Computed values

formula	space group	system	theory	remark	result
NiSi$_2$	Fm-3m, No. 225	freestanding 3.05-nm-thick (110)-oriented thin film, 16 atomic layers	RPBE on rescaled r2SCAN geometries	this method missed its lab check on elements' work functions	work function 4.51 eV
Mo(100) substrate with a pseudomorphic Zr coating	-	2 monolayers	r2SCAN+rVV10	the slab's magnetism may be an artefact	work function 4.13 eV; shortest distance from the first layer to substrate Mo 2.90 Å; Bader charge per atom of the first layer 0.81 e; magnitude of the top layer's Hirshfeld spin moment per atom 0.59 μB; top layer's d-band centre relative to the Fermi level 1.61 eV
an adlayer of atomic I on Si/Ti-terminated Ti5Si3(0001)	-	1.44 nm² cell	rev-vdW-DF2	-	work function (2.1 per nm²) 4.44 eV; mean Bader charge per adsorbate (2.1 per nm²) -0.58 e; work function (4.2 per nm²) 5.11 eV; mean Bader charge per adsorbate (4.2 per nm²) -0.47 e; work function (6.3 per nm²) 5.58 eV; mean Bader charge per adsorbate (6.3 per nm²) -0.38 e
layer of adsorbed SiH$_3$ on Si-terminated HfSi(210) (lattice parameters b < c < a)	-	1.07 nm² cell	rev-vdW-DF2	-	work function (3.7 per nm²) 4.45 eV; mean Bader charge per adsorbate (3.7 per nm²) -0.44 e; work function (4.7 per nm²) 4.64 eV; mean Bader charge per adsorbate (4.7 per nm²) -0.38 e; work function (5.6 per nm²) 4.77 eV; mean Bader charge per adsorbate (5.6 per nm²) -0.39 e
adlayer of TaCp on Si-terminated TaSi2(10-12)	-	1.53 nm² cell	rev-vdW-DF2	the surface itself rearranges	work function (3.9 per nm²) 3.64 eV; mean Bader charge per adsorbate (3.9 per nm²) 0.50 e
Rh(100) substrate with a pseudomorphic W coating	-	2 monolayers	r2SCAN+rVV10	-	work function 4.88 eV; shortest distance from the first layer to substrate Rh 2.67 Å; Bader charge per atom of the first layer 0.51 e; magnitude of the top layer's Hirshfeld spin moment per atom 0.00 μB; top layer's d-band centre relative to the Fermi level -0.09 eV
cycloocta-1,5-diene adlayer on Rh(211)	-	1.07 nm² cell, cod: 1,5-cyclooctadiene	rev-vdW-DF2	a forced packing, past saturation	work function (3.7 per nm²) 3.93 eV; mean Bader charge per adsorbate (3.7 per nm²) -0.22 e
Nb(110) substrate with a pseudomorphic Al coating	-	3 monolayers	r2SCAN+rVV10	-	work function 4.23 eV; shortest distance from the first layer to substrate Nb 2.75 Å; Bader charge per atom of the first layer -0.08 e; magnitude of the top layer's Hirshfeld spin moment per atom 0.00 μB